Calculated properties

Mg₂GaSbN₄ (Pmn2₁, orthorhombic) by r²SCAN -> calculated band-gap energy 1.86 eV
Ga₂GeO₅ (Pnma, orthorhombic) by r²SCAN -> calculated band-gap energy 3.23 eV
ordered MgSe₀.₆S₀.₄ (P1̄, triclinic) by r2SCAN+rVV10 -> calculated band-gap energy 2.68 eV
Pd₂CoGe (I4/mmm, tetragonal) by r²SCAN -> calculated band-gap energy 0.00 eV
ScInSb₂ (C222₁, orthorhombic) by r2SCAN+rVV10 -> calculated band-gap energy 0.00 eV
PtGa₂SiS₆ (P1̄, triclinic) by HSE06+D3 -> calculated band-gap energy 1.43 eV
HfMnNiZn₂Ge₄ (Cm, monoclinic) by r²SCAN -> calculated band-gap energy 0.00 eV
As4TeO13 (Imma) by HSE -> calculated band-gap energy 2.57 eV